DFT results

Compound; Symmetry; Case; Theory; Result
Nb8Ga; Fmmm; -; DFT (r2SCAN); "modulus of rigidity (G) 48 GPa; modulus of elasticity 132 GPa"
CaGa2S4; Cccm; -; r2SCAN+rVV10; "ρ_calc 3.36 g cm⁻³; ΔE vs. competing phases 19 meV per atom; cohesive energy 4.24 eV/atom"
Hf2AlN MAX phase; P6_3/mmc, #194; Ni_i defect; revTPSS; "single-atom nickel binding energy in the host 0.42 eV; V(host + one Ni atom) − V(host) 5.4 Å3; change in total magnetic moment of the cell on adding one Ni atom 0.00 μ_B"
triclinic Ti7SnO16; P1, #1; -; r2SCANh; net magnetic moment μ 0.0 Bohr magnetons per atom